Relaxed structures from a DFT study of the reaction O-H* + CrCp2 → O-Cr(C5H5)* + CpH (first ligand exchange) on α-cristobalite SiO2(101) with 4.9 single silanols per nm²

They can include metastable forms and reference structures, such as a clean host or a free molecule. Learned potentials proposed many of the starting structures, and made any amorphous part.

A molecule (C10CrH10, net moment 2 μB), relaxed in r2SCAN+rVV10:
21
C10CrH10
Cr -0.002 -0.002 -0.001
C 0.497 1.862 -0.847
C -0.901 1.653 -1.067
C -1.053 0.501 -1.876
C 0.231 -0.02 -2.164
C 1.204 0.815 -1.533
H 0.94 2.681 -0.302
H -1.704 2.253 -0.668
H -1.992 0.053 -2.165
H 0.435 -0.914 -2.733
H 2.274 0.698 -1.592
C -0.237 0.02 2.162
C 1.05 -0.492 1.874
C 0.906 -1.648 1.068
C -0.491 -1.867 0.85
C -1.204 -0.823 1.534
H -0.447 0.915 2.727
H 1.986 -0.037 2.161
H 1.713 -2.244 0.67
H -0.929 -2.691 0.308
H -2.275 -0.713 1.593

A slab (C10CrH26O64Si32), relaxed in r2SCAN+rVV10 with the first 40 atoms held:
133
Lattice="12.8567 0 0 -2.0524 12.6918 0 0 0 25" pbc="T T F"
H 7.08 2.814 6
H 3.353 5.987 6
H -0.375 9.16 6
H 8.755 12.333 6
H 1.73 0.184 6.474
H 10.859 3.357 6.474
H 7.132 6.53 6.474
H 3.405 9.703 6.474
O 5.86 1.102 7.332
O 2.133 4.275 7.332
O 11.262 7.448 7.332
O 7.535 10.621 7.332
Si 6.589 2.542 7.355
Si 2.862 5.715 7.355
Si -0.866 8.888 7.355
Si 8.264 12.061 7.355
Si 2.254 0.295 7.843
O 9.267 0.518 7.774
Si 11.383 3.467 7.843
O 5.539 3.691 7.774
Si 7.656 6.64 7.843
O 1.812 6.864 7.774
Si 3.929 9.813 7.843
O 10.941 10.037 7.774
O 0 2.816 7.898
O 9.129 5.989 7.898
O 5.402 9.162 7.898
O 1.675 12.335 7.898
Si 5.232 0.017 8.345
O 2.383 1.84 8.29
Si 1.505 3.19 8.345
O 11.512 5.013 8.29
Si 10.634 6.363 8.345
O 7.785 8.186 8.29
Si 6.907 9.536 8.345
O 4.058 11.358 8.29
O 7.806 2.577 8.414
O 4.078 5.75 8.414
O 0.351 8.923 8.414
O 9.481 12.096 8.414
Si 9.105 1.72 8.849
Si 5.381 4.895 8.848
O 10.408 2.674 8.864
O 6.681 5.85 8.862
Si 1.649 8.066 8.857
O 2.953 9.019 8.864
Si 10.775 11.238 8.851
O -0.774 12.188 8.865
O 5.258 0.622 9.843
O 1.535 3.8 9.84
O 10.663 7.003 9.823
O 6.934 10.178 9.821
O 8.903 1.151 10.345
O 5.207 4.326 10.349
O 10.53 10.677 10.344
O 1.45 7.508 10.361
O 0.084 2.102 11.23
O 9.217 5.309 11.213
O 5.47 8.511 11.223
Si 4.61 0.378 11.298
Si 0.87 3.519 11.281
Si 9.995 6.731 11.26
Si 6.264 9.923 11.261
O 1.733 11.675 11.294
O 3.615 1.608 11.631
O -0.15 4.723 11.626
O 8.967 7.923 11.608
O 5.248 11.129 11.598
Si 9.393 1.345 11.874
Si 5.679 4.555 11.879
Si 1.922 7.687 11.903
Si 11.043 10.825 11.871
O -0.345 10.184 12.006
O 10.858 0.707 12.089
O 7.144 3.929 12.147
O 3.403 7.084 12.112
O 9.524 2.907 12.272
O 5.798 6.117 12.262
O 2.016 9.241 12.338
O -1.674 12.381 12.31
O 5.763 0.364 12.433
Si 12.401 1.072 12.365
O 2.006 3.496 12.432
Si 8.699 4.29 12.369
O 11.158 6.733 12.383
Si 4.942 7.483 12.366
O 7.427 9.923 12.382
Si 1.167 10.613 12.387
O 8.345 0.583 12.831
Si 3.391 2.732 12.777
O 4.609 3.791 12.815
Si -0.385 5.865 12.752
O 0.89 6.855 12.834
Si 8.734 9.049 12.752
O 10.013 10.036 12.836
Si 5.063 12.226 12.781
O 12.567 1.785 13.823
O 8.933 5.001 13.82
O 5.116 8.179 13.827
O 1.311 11.221 13.882
H 1.154 12.159 14.028
H 6.49 2.288 14.065
O 3.196 2.005 14.219
H 9.837 4.947 14.163
O -0.755 5.159 14.175
H 6.019 8.242 14.167
O 8.381 8.329 14.167
O 4.976 11.512 14.228
H 0.511 1.597 14.322
H 8.715 7.435 14.302
H 4.622 10.616 14.262
H -0.366 4.296 14.352
H 3.951 2.033 14.829
H 10.068 1.701 14.968
C 6.243 2.421 15.107
H 6.728 4.567 15.437
H 5.687 0.357 15.733
C 6.392 3.624 15.842
C 5.811 1.399 15.994
C 9.774 1.722 16.006
H 7.023 12.33 16.347
H 10.1 3.855 16.558
C 9.244 0.631 16.737
Cr 7.722 2.167 16.711
C 9.783 2.862 16.843
C 6.06 3.354 17.207
C 5.698 1.965 17.299
H 6.034 4.073 18.011
C 8.923 1.092 18.053
C 9.258 2.488 18.116
H 5.371 1.447 18.187
H 8.539 0.489 18.861
H 9.167 3.13 18.979

A slab (C10CrH26O64Si32, net moment 2 μB), relaxed in r2SCAN+rVV10 with the first 40 atoms held:
133
Lattice="12.8567 0 0 -2.0524 12.6918 0 0 0 25" pbc="T T F"
H 7.08 2.814 6
H 3.353 5.987 6
H -0.375 9.16 6
H 8.755 12.333 6
H 1.73 0.184 6.474
H 10.859 3.357 6.474
H 7.132 6.53 6.474
H 3.405 9.703 6.474
O 5.86 1.102 7.332
O 2.133 4.275 7.332
O 11.262 7.448 7.332
O 7.535 10.621 7.332
Si 6.589 2.542 7.355
Si 2.862 5.715 7.355
Si -0.866 8.888 7.355
Si 8.264 12.061 7.355
Si 2.254 0.295 7.843
O 9.267 0.518 7.774
Si 11.383 3.467 7.843
O 5.539 3.691 7.774
Si 7.656 6.64 7.843
O 1.812 6.864 7.774
Si 3.929 9.813 7.843
O 10.941 10.037 7.774
O 0 2.816 7.898
O 9.129 5.989 7.898
O 5.402 9.162 7.898
O 1.675 12.335 7.898
Si 5.232 0.017 8.345
O 2.383 1.84 8.29
Si 1.505 3.19 8.345
O 11.512 5.013 8.29
Si 10.634 6.363 8.345
O 7.785 8.186 8.29
Si 6.907 9.536 8.345
O 4.058 11.358 8.29
O 7.806 2.577 8.414
O 4.078 5.75 8.414
O 0.351 8.923 8.414
O 9.481 12.096 8.414
Si 9.105 1.72 8.848
Si 5.381 4.895 8.848
O 10.408 2.674 8.864
O 6.681 5.85 8.862
Si 1.649 8.066 8.857
O 2.953 9.019 8.864
Si 10.776 11.238 8.851
O -0.773 12.188 8.865
O 5.258 0.622 9.842
O 1.536 3.8 9.841
O 10.663 7.004 9.822
O 6.932 10.178 9.822
O 8.902 1.149 10.343
O 5.209 4.324 10.347
O 10.532 10.678 10.346
O 1.45 7.508 10.361
O 0.083 2.103 11.231
O 9.216 5.315 11.217
O 5.468 8.515 11.228
Si 4.609 0.382 11.297
Si 0.871 3.519 11.282
Si 9.996 6.735 11.26
Si 6.263 9.926 11.263
O 1.732 11.678 11.294
O 3.616 1.613 11.628
O -0.149 4.724 11.626
O 8.968 7.928 11.607
O 5.249 11.133 11.602
Si 9.395 1.346 11.871
Si 5.679 4.555 11.878
Si 1.922 7.687 11.903
Si 11.044 10.829 11.873
O -0.344 10.187 12.01
O 10.859 0.706 12.085
O 7.144 3.929 12.147
O 3.403 7.084 12.114
O 9.526 2.909 12.264
O 5.8 6.118 12.256
O 2.017 9.241 12.336
O -1.674 12.384 12.312
O 5.762 0.368 12.432
Si 12.4 1.075 12.368
O 2.005 3.495 12.436
Si 8.699 4.291 12.369
O 11.159 6.737 12.382
Si 4.942 7.482 12.367
O 7.427 9.925 12.384
Si 1.169 10.614 12.388
O 8.346 0.589 12.831
Si 3.392 2.734 12.779
O 4.605 3.797 12.813
Si -0.385 5.866 12.752
O 0.89 6.856 12.835
Si 8.735 9.052 12.751
O 10.013 10.04 12.837
Si 5.063 12.233 12.78
O 12.561 1.788 13.825
O 8.935 4.99 13.825
O 5.116 8.17 13.832
O 1.32 11.22 13.883
H 1.163 12.159 14.031
H 6.551 2.299 14.08
O 3.202 2.005 14.22
H 9.845 4.955 14.155
O -0.762 5.162 14.174
H 6.021 8.25 14.162
O 8.383 8.331 14.167
O 4.981 11.527 14.232
H 0.514 1.615 14.315
H -0.389 4.291 14.349
H 8.714 7.435 14.299
H 4.593 10.647 14.279
H 3.97 2.007 14.816
H 9.707 2.213 14.848
C 6.253 2.432 15.106
H 6.519 4.637 15.432
H 5.688 0.352 15.774
C 6.205 3.678 15.817
C 9.48 2.076 15.893
C 5.766 1.404 16.001
H 6.984 12.578 16.032
C 9.165 0.836 16.529
Cr 7.553 2.265 16.716
H 9.711 4.142 16.763
C 9.488 3.096 16.906
C 5.705 3.423 17.119
C 5.44 2.04 17.242
C 8.986 1.084 17.913
H 5.605 4.154 17.908
H 5.085 1.543 18.132
C 9.179 2.467 18.152
H 8.684 0.355 18.649
H 9.08 2.963 19.105

A slab (C10CrH26O64Si32), relaxed in r2SCAN+rVV10 with the first 40 atoms held:
133
Lattice="12.8567 0 0 -2.0524 12.6918 0 0 0 25" pbc="T T F"
H 7.08 2.814 6
H 3.353 5.987 6
H -0.375 9.16 6
H 8.755 12.333 6
H 1.73 0.184 6.474
H 10.859 3.357 6.474
H 7.132 6.53 6.474
H 3.405 9.703 6.474
O 5.86 1.102 7.332
O 2.133 4.275 7.332
O 11.262 7.448 7.332
O 7.535 10.621 7.332
Si 6.589 2.542 7.355
Si 2.862 5.715 7.355
Si -0.866 8.888 7.355
Si 8.264 12.061 7.355
Si 2.254 0.295 7.843
O 9.267 0.518 7.774
Si 11.383 3.467 7.843
O 5.539 3.691 7.774
Si 7.656 6.64 7.843
O 1.812 6.864 7.774
Si 3.929 9.813 7.843
O 10.941 10.037 7.774
O 0 2.816 7.898
O 9.129 5.989 7.898
O 5.402 9.162 7.898
O 1.675 12.335 7.898
Si 5.232 0.017 8.345
O 2.383 1.84 8.29
Si 1.505 3.19 8.345
O 11.512 5.013 8.29
Si 10.634 6.363 8.345
O 7.785 8.186 8.29
Si 6.907 9.536 8.345
O 4.058 11.358 8.29
O 7.806 2.577 8.414
O 4.078 5.75 8.414
O 0.351 8.923 8.414
O 9.481 12.096 8.414
Si 1.652 8.066 8.847
Si 9.103 1.72 8.853
O 10.409 2.671 8.865
Si 5.379 4.893 8.851
O 6.682 5.848 8.863
O 2.953 9.022 8.864
Si 10.778 11.237 8.856
O -0.774 12.191 8.865
O 5.235 0.645 9.832
O 1.504 3.812 9.837
O 10.681 7.001 9.822
O 6.947 10.183 9.82
O 5.19 4.327 10.35
O 1.467 7.474 10.336
O 8.886 1.164 10.355
O 10.576 10.671 10.359
O 9.284 5.264 11.209
O 5.514 8.484 11.206
Si 4.596 0.402 11.293
O 0.118 2.105 11.286
Si 0.887 3.533 11.3
Si 10.03 6.703 11.259
Si 6.286 9.906 11.259
O 1.76 11.673 11.282
O 8.973 7.876 11.599
O 5.262 11.097 11.615
O 3.593 1.609 11.658
O -0.169 4.697 11.691
Si 9.397 1.316 11.884
Si 5.699 4.523 11.875
Si 1.969 7.676 11.86
Si 11.061 10.821 11.898
O 10.869 0.682 12.043
O 7.175 3.901 12.072
O 3.446 7.071 12.086
O -0.317 10.207 12.094
O 9.535 2.87 12.327
O 5.835 6.086 12.268
Si 4.986 7.456 12.348
O 2.069 9.236 12.253
O 5.783 0.404 12.39
Si 12.398 1.066 12.394
O 2.062 3.571 12.404
Si 8.715 4.261 12.353
O 11.19 6.73 12.383
O 7.453 9.901 12.381
Si 1.22 10.607 12.383
O -1.697 12.366 12.355
Si 8.751 9.006 12.739
O 8.367 0.52 12.841
Si 3.401 2.748 12.805
O 4.668 3.75 12.838
Si -0.339 5.884 12.778
O 0.94 6.866 12.803
O 10.036 9.983 12.835
Si 5.036 12.222 12.761
O 8.891 5.008 13.8
O 5.177 8.169 13.806
O -0.235 1.67 13.885
O 1.354 11.226 13.874
H 12.407 2.591 14.069
O 8.398 8.254 14.145
H 9.758 4.917 14.212
O -0.585 5.156 14.217
H 8.624 7.315 14.18
H 6.071 8.124 14.171
H -0.892 8.68 14.163
H 2.238 11.465 14.178
O 4.708 11.498 14.18
O 3.268 2.118 14.285
H 4.959 10.572 14.268
H 2.457 1.646 14.496
H -0.519 5.732 14.991
C -0.69 8.282 15.144
H -1.256 11.674 15.163
H 1.543 8.392 15.294
C 0.6 8.108 15.737
H 10.118 7.786 15.946
C 11.187 7.801 16.089
C -1.136 11.41 16.203
H 1.036 11.8 16.571
H 9.656 10.79 16.838
Cr -0.683 9.465 16.865
C 0.427 7.536 17.019
C 0.073 11.504 16.957
C 10.694 10.941 17.09
C -0.959 7.348 17.25
H 1.216 7.334 17.728
H 11.456 6.947 18.15
C -0.201 11.102 18.286
C -1.57 10.752 18.376
H 0.524 11.017 19.081
H 10.786 10.384 19.258

A slab (C10CrH26O64Si32, net moment 2 μB), relaxed in r2SCAN+rVV10 with the first 40 atoms held:
133
Lattice="12.8567 0 0 -2.0524 12.6918 0 0 0 25" pbc="T T F"
H 7.08 2.814 6
H 3.353 5.987 6
H -0.375 9.16 6
H 8.755 12.333 6
H 1.73 0.184 6.474
H 10.859 3.357 6.474
H 7.132 6.53 6.474
H 3.405 9.703 6.474
O 5.86 1.102 7.332
O 2.133 4.275 7.332
O 11.262 7.448 7.332
O 7.535 10.621 7.332
Si 6.589 2.542 7.355
Si 2.862 5.715 7.355
Si -0.866 8.888 7.355
Si 8.264 12.061 7.355
Si 2.254 0.295 7.843
O 9.267 0.518 7.774
Si 11.383 3.467 7.843
O 5.539 3.691 7.774
Si 7.656 6.64 7.843
O 1.812 6.864 7.774
Si 3.929 9.813 7.843
O 10.941 10.037 7.774
O 0 2.816 7.898
O 9.129 5.989 7.898
O 5.402 9.162 7.898
O 1.675 12.335 7.898
Si 5.232 0.017 8.345
O 2.383 1.84 8.29
Si 1.505 3.19 8.345
O 11.512 5.013 8.29
Si 10.634 6.363 8.345
O 7.785 8.186 8.29
Si 6.907 9.536 8.345
O 4.058 11.358 8.29
O 7.806 2.577 8.414
O 4.078 5.75 8.414
O 0.351 8.923 8.414
O 9.481 12.096 8.414
Si 1.652 8.066 8.847
Si 9.103 1.72 8.853
O 10.409 2.671 8.865
Si 5.379 4.893 8.851
O 6.682 5.848 8.863
O 2.953 9.022 8.864
Si 10.778 11.237 8.856
O -0.774 12.191 8.865
O 5.235 0.644 9.832
O 1.504 3.811 9.837
O 10.681 7.002 9.821
O 6.947 10.182 9.82
O 5.19 4.327 10.35
O 1.467 7.475 10.336
O 8.886 1.164 10.355
O 10.576 10.671 10.359
O 9.285 5.263 11.208
O 5.514 8.482 11.205
Si 4.596 0.4 11.293
O 0.119 2.104 11.286
Si 0.888 3.532 11.301
Si 10.03 6.702 11.259
Si 6.287 9.905 11.259
O 1.761 11.672 11.282
O 8.973 7.874 11.6
O 5.261 11.095 11.615
O 3.593 1.608 11.658
O -0.169 4.695 11.692
Si 9.397 1.315 11.884
Si 5.699 4.522 11.875
Si 1.969 7.675 11.861
Si 11.061 10.82 11.898
O 10.869 0.681 12.042
O 7.175 3.9 12.071
O 3.446 7.07 12.086
O -0.317 10.206 12.094
O 9.535 2.869 12.328
O 5.834 6.085 12.269
Si 4.986 7.455 12.348
O 2.068 9.235 12.255
O 5.783 0.402 12.391
Si 12.398 1.065 12.394
O 2.063 3.57 12.404
Si 8.715 4.26 12.353
O 11.19 6.73 12.382
O 7.453 9.9 12.381
Si 1.22 10.606 12.383
O -1.697 12.365 12.356
Si 8.75 9.004 12.739
O 8.367 0.518 12.841
Si 3.401 2.747 12.805
O 4.669 3.748 12.838
Si -0.339 5.883 12.778
O 0.94 6.864 12.804
O 10.036 9.982 12.835
Si 5.036 12.221 12.761
O 8.891 5.008 13.799
O 5.177 8.169 13.805
O -0.236 1.67 13.885
O 1.353 11.226 13.874
H 12.405 2.59 14.069
O 8.398 8.253 14.145
H 9.758 4.916 14.212
O -0.588 5.155 14.217
H 8.624 7.314 14.18
H 6.072 8.125 14.17
H -0.914 8.672 14.159
H 2.236 11.47 14.176
O 4.709 11.497 14.18
O 3.268 2.117 14.285
H 4.957 10.569 14.266
H 2.455 1.648 14.497
H -0.533 5.733 14.99
C -0.702 8.276 15.14
H -1.266 11.685 15.174
H 1.529 8.428 15.282
C 0.595 8.124 15.729
H 10.116 7.754 15.957
C 11.185 7.784 16.093
C -1.15 11.411 16.212
H 1.024 11.785 16.591
H 9.637 10.788 16.834
Cr -0.699 9.46 16.861
C 0.437 7.558 17.015
C 0.058 11.491 16.971
C 10.674 10.937 17.091
C -0.947 7.348 17.254
H 1.232 7.373 17.721
H 11.48 6.943 18.157
C -0.223 11.076 18.296
C -1.594 10.732 18.378
H 0.499 10.98 19.093
H 10.758 10.356 19.255

A slab (C10CrH26O64Si32), relaxed in r2SCAN+rVV10 with the first 40 atoms held:
133
Lattice="12.8567 0 0 -2.0524 12.6918 0 0 0 25" pbc="T T F"
H 7.08 2.814 6
H 3.353 5.987 6
H -0.375 9.16 6
H 8.755 12.333 6
H 1.73 0.184 6.474
H 10.859 3.357 6.474
H 7.132 6.53 6.474
H 3.405 9.703 6.474
O 5.86 1.102 7.332
O 2.133 4.275 7.332
O 11.262 7.448 7.332
O 7.535 10.621 7.332
Si 6.589 2.542 7.355
Si 2.862 5.715 7.355
Si -0.866 8.888 7.355
Si 8.264 12.061 7.355
Si 2.254 0.295 7.843
O 9.267 0.518 7.774
Si 11.383 3.467 7.843
O 5.539 3.691 7.774
Si 7.656 6.64 7.843
O 1.812 6.864 7.774
Si 3.929 9.813 7.843
O 10.941 10.037 7.774
O 0 2.816 7.898
O 9.129 5.989 7.898
O 5.402 9.162 7.898
O 1.675 12.335 7.898
Si 5.232 0.017 8.345
O 2.383 1.84 8.29
Si 1.505 3.19 8.345
O 11.512 5.013 8.29
Si 10.634 6.363 8.345
O 7.785 8.186 8.29
Si 6.907 9.536 8.345
O 4.058 11.358 8.29
O 7.806 2.577 8.414
O 4.078 5.75 8.414
O 0.351 8.923 8.414
O 9.481 12.096 8.414
Si 9.106 1.72 8.85
Si 5.38 4.897 8.85
Si 10.777 11.239 8.849
O 10.408 2.674 8.864
O 6.682 5.85 8.863
Si 1.645 8.065 8.853
O 2.954 9.013 8.866
O -0.772 12.189 8.864
O 5.264 0.617 9.845
O 1.549 3.804 9.838
O 10.664 7.004 9.821
O 6.949 10.147 9.836
O 8.906 1.153 10.348
O 1.4 7.499 10.346
O 10.538 10.681 10.342
O 5.202 4.349 10.358
O 0.109 2.081 11.202
O 9.233 5.301 11.212
Si 4.642 0.351 11.309
Si 0.886 3.5 11.273
Si 10.01 6.725 11.263
O 5.48 8.505 11.269
Si 6.311 9.899 11.293
O 1.795 11.631 11.303
O -0.147 4.689 11.627
O 8.982 7.909 11.628
O 5.303 11.114 11.619
O 3.627 1.561 11.656
Si 9.411 1.343 11.873
Si 5.674 4.546 11.893
Si 1.907 7.643 11.875
Si 11.072 10.828 11.861
O 3.387 7.007 11.995
O -0.316 10.18 11.972
O 10.879 0.708 12.071
O 7.148 3.932 12.133
O 9.531 2.906 12.275
O 5.769 6.099 12.339
Si 4.895 7.459 12.348
O 2.027 9.186 12.341
O -1.642 12.383 12.307
O 5.805 0.355 12.434
Si 12.423 1.067 12.35
O 2.021 3.469 12.426
Si 8.702 4.288 12.364
O 11.181 6.713 12.376
O 7.467 9.88 12.417
Si 1.197 10.573 12.383
O 8.376 0.579 12.842
Si 3.398 2.7 12.787
O 4.618 3.756 12.82
Si -0.379 5.828 12.755
O 0.907 6.808 12.837
Si 8.795 9.03 12.791
O 10.048 10.052 12.832
Si 5.1 12.213 12.792
O -0.273 1.8 13.801
O 8.908 4.998 13.821
O 4.998 8.234 13.782
O 1.325 11.167 13.885
H 1.148 12.101 14.038
H 6.564 2.284 14.071
O 3.19 1.999 14.239
H 9.816 5.006 14.159
O -0.751 5.118 14.173
H 8.573 7.363 14.247
O 8.642 8.323 14.236
H 4.875 10.537 14.234
O 4.984 11.495 14.235
H 0.537 1.631 14.292
H -0.44 4.214 14.304
H 4.857 7.73 14.586
H 3.96 1.986 14.832
H 9.784 2.265 14.816
C 6.288 2.397 15.106
H 6.632 4.58 15.493
H 5.674 0.317 15.721
H 7.121 12.55 15.832
C 9.564 2.055 15.85
C 6.294 3.621 15.856
C 5.777 1.362 15.974
C 9.281 0.772 16.397
Cr 7.615 2.168 16.687
H 9.734 4.065 16.846
C 9.526 3.008 16.921
C 5.484 1.965 17.233
C 5.797 3.34 17.157
C 9.069 0.92 17.786
H 5.727 4.044 17.973
H 5.132 1.447 18.113
C 9.213 2.292 18.122
H 8.78 0.132 18.465
H 9.106 2.717 19.109

A slab (C10CrH26O64Si32, net moment 2 μB), relaxed in r2SCAN+rVV10 with the first 40 atoms held:
133
Lattice="12.8567 0 0 -2.0524 12.6918 0 0 0 25" pbc="T T F"
H 7.08 2.814 6
H 3.353 5.987 6
H -0.375 9.16 6
H 8.755 12.333 6
H 1.73 0.184 6.474
H 10.859 3.357 6.474
H 7.132 6.53 6.474
H 3.405 9.703 6.474
O 5.86 1.102 7.332
O 2.133 4.275 7.332
O 11.262 7.448 7.332
O 7.535 10.621 7.332
Si 6.589 2.542 7.355
Si 2.862 5.715 7.355
Si -0.866 8.888 7.355
Si 8.264 12.061 7.355
Si 2.254 0.295 7.843
O 9.267 0.518 7.774
Si 11.383 3.467 7.843
O 5.539 3.691 7.774
Si 7.656 6.64 7.843
O 1.812 6.864 7.774
Si 3.929 9.813 7.843
O 10.941 10.037 7.774
O 0 2.816 7.898
O 9.129 5.989 7.898
O 5.402 9.162 7.898
O 1.675 12.335 7.898
Si 5.232 0.017 8.345
O 2.383 1.84 8.29
Si 1.505 3.19 8.345
O 11.512 5.013 8.29
Si 10.634 6.363 8.345
O 7.785 8.186 8.29
Si 6.907 9.536 8.345
O 4.058 11.358 8.29
O 7.806 2.577 8.414
O 4.078 5.75 8.414
O 0.351 8.923 8.414
O 9.481 12.096 8.414
Si 9.105 1.72 8.85
Si 5.38 4.897 8.85
Si 10.777 11.239 8.849
O 10.408 2.674 8.864
O 6.682 5.85 8.863
Si 1.645 8.065 8.853
O 2.954 9.013 8.866
O -0.772 12.189 8.864
O 5.265 0.617 9.845
O 1.55 3.804 9.838
O 10.664 7.004 9.822
O 6.95 10.148 9.835
O 8.905 1.153 10.348
O 1.401 7.499 10.346
O 10.538 10.681 10.342
O 5.202 4.349 10.358
O 0.108 2.081 11.203
O 9.233 5.301 11.212
Si 4.642 0.351 11.309
Si 0.887 3.499 11.274
Si 10.01 6.724 11.264
O 5.481 8.505 11.268
Si 6.312 9.898 11.292
O 1.795 11.631 11.303
O -0.146 4.688 11.627
O 8.983 7.908 11.629
O 5.302 11.113 11.618
O 3.628 1.561 11.656
Si 9.411 1.342 11.873
Si 5.674 4.546 11.893
Si 1.907 7.643 11.875
Si 11.072 10.828 11.861
O 3.388 7.008 11.995
O -0.316 10.18 11.972
O 10.879 0.707 12.07
O 7.148 3.932 12.133
O 9.531 2.904 12.276
O 5.769 6.099 12.339
Si 4.895 7.459 12.348
O 2.027 9.186 12.341
O -1.642 12.382 12.307
O 5.805 0.354 12.434
Si 12.422 1.066 12.35
O 2.021 3.467 12.427
Si 8.703 4.288 12.365
O 11.182 6.712 12.376
O 7.467 9.88 12.416
Si 1.197 10.573 12.383
O 8.376 0.577 12.842
Si 3.399 2.699 12.787
O 4.618 3.757 12.819
Si -0.378 5.828 12.755
O 0.907 6.808 12.837
Si 8.795 9.03 12.791
O 10.048 10.052 12.831
Si 5.099 12.212 12.791
O -0.274 1.799 13.8
O 8.908 4.997 13.821
O 4.998 8.235 13.782
O 1.324 11.168 13.885
H 1.151 12.102 14.037
H 6.567 2.283 14.065
O 3.193 1.998 14.24
H 9.816 5.005 14.159
O -0.75 5.117 14.174
H 8.573 7.363 14.247
O 8.641 8.324 14.237
H 4.876 10.534 14.232
O 4.983 11.492 14.234
H 0.534 1.627 14.294
H -0.437 4.214 14.305
H 4.853 7.731 14.585
H 3.966 1.98 14.83
H 9.795 2.27 14.821
C 6.293 2.4 15.1
H 6.645 4.584 15.48
H 5.675 0.321 15.724
C 6.301 3.628 15.846
H 7.11 12.551 15.821
C 9.568 2.054 15.853
C 5.783 1.366 15.974
C 9.273 0.769 16.391
Cr 7.617 2.17 16.681
C 9.531 3.002 16.932
H 9.744 4.058 16.864
C 5.497 1.976 17.234
C 5.81 3.351 17.15
C 9.054 0.91 17.781
H 5.747 4.058 17.964
H 5.145 1.463 18.117
C 9.208 2.279 18.127
H 8.758 0.119 18.453
H 9.098 2.698 19.115

A slab (C10CrH26O64Si32, net moment 2 μB), relaxed in r2SCAN+rVV10 with the first 40 atoms held:
133
Lattice="12.8567 0 0 -2.0524 12.6918 0 0 0 25" pbc="T T F"
H 7.08 2.814 6
H 3.353 5.987 6
H -0.375 9.16 6
H 8.755 12.333 6
H 1.73 0.184 6.474
H 10.859 3.357 6.474
H 7.132 6.53 6.474
H 3.405 9.703 6.474
O 5.86 1.102 7.332
O 2.133 4.275 7.332
O 11.262 7.448 7.332
O 7.535 10.621 7.332
Si 6.589 2.542 7.355
Si 2.862 5.715 7.355
Si -0.866 8.888 7.355
Si 8.264 12.061 7.355
Si 2.254 0.294 7.843
O 9.266 0.518 7.774
Si 11.383 3.467 7.843
O 5.539 3.691 7.774
Si 7.656 6.64 7.843
O 1.812 6.864 7.774
Si 3.929 9.813 7.843
O 10.942 10.037 7.774
O 0 2.816 7.898
O 9.129 5.989 7.898
O 5.402 9.162 7.898
O 1.675 12.335 7.898
Si 5.232 0.017 8.345
O 2.383 1.84 8.29
Si 1.505 3.19 8.345
O 11.512 5.013 8.29
Si 10.634 6.363 8.345
O 7.785 8.186 8.29
Si 6.907 9.536 8.345
O 4.058 11.358 8.29
O 7.806 2.577 8.414
O 4.078 5.75 8.414
O 0.351 8.923 8.414
O 9.48 12.096 8.414
Si 9.103 1.722 8.841
O 10.41 2.67 8.866
Si 5.378 4.892 8.851
O 6.679 5.85 8.864
Si 1.646 8.064 8.851
O 2.954 9.014 8.866
Si 10.78 11.239 8.854
O -0.773 12.193 8.864
O 5.258 0.642 9.833
O 1.555 3.807 9.834
O 10.68 7.013 9.818
O 6.925 10.138 9.847
O 8.866 1.153 10.329
O 5.202 4.311 10.347
O 1.412 7.484 10.34
O 10.588 10.683 10.359
O 9.268 5.303 11.203
Si 4.623 0.365 11.289
O 0.16 2.123 11.287
Si 0.937 3.542 11.296
Si 10.034 6.729 11.261
O 5.49 8.511 11.332
Si 6.313 9.904 11.323
O 1.818 11.622 11.256
O -0.1 4.733 11.63
O 8.995 7.909 11.62
O 3.59 1.551 11.656
O 5.329 11.129 11.687
Si 9.43 1.349 11.827
O 10.889 0.674 11.94
Si 5.71 4.501 11.872
Si 1.941 7.641 11.86
Si 11.095 10.853 11.888
O 3.409 6.981 11.991
O 7.193 3.897 12.077
O -0.287 10.231 12.072
O 9.589 2.903 12.236
Si 8.736 4.271 12.338
O 5.805 6.061 12.282
O 2.083 9.196 12.277
O -1.664 12.402 12.34
O 5.788 0.376 12.409
Si 12.396 1.085 12.357
O 2.102 3.556 12.414
O 11.199 6.731 12.38
Si 4.921 7.41 12.366
O 7.494 9.887 12.429
Si 1.256 10.582 12.37
O 8.403 0.606 12.827
Si 3.427 2.699 12.797
O 4.689 3.707 12.832
Si -0.348 5.863 12.762
O 0.924 6.859 12.848
Si 8.821 9.024 12.785
O 10.071 10.046 12.84
Si 5.09 12.285 12.796
O 12.49 1.837 13.799
O 8.921 4.962 13.805
O 5.04 8.083 13.842
O 1.394 11.249 13.848
H 8.158 11.83 13.987
H 9.828 4.995 14.14
O -0.704 5.145 14.18
H 8.505 7.368 14.236
O 8.69 8.313 14.234
H 2.282 11.31 14.219
H 2.899 1.181 14.34
O 3.308 2.048 14.271
H -0.359 4.252 14.305
O 4.829 11.683 14.279
H 12.12 1.356 14.551
H 4.788 7.557 14.604
H 5.587 11.331 14.763
C 8.469 12.22 14.942
H 9.047 1.172 15.335
H 10.283 10.983 15.438
H 6.338 9.401 15.51
C 9.932 0.634 15.64
C 9.606 11.777 15.711
C 6.617 9.792 16.478
C 10.684 0.867 16.816
Cr 7.849 11.484 16.807
H 8.567 8.755 16.87
C 9.69 12.614 16.874
H 4.934 11.172 17.027
C 7.801 9.432 17.211
C 5.864 10.692 17.296
H 10.451 1.598 17.576
H 10.422 12.534 17.663
C 7.757 10.116 18.468
C 6.566 10.885 18.508
H 8.505 10.07 19.245
H 6.274 11.556 19.302
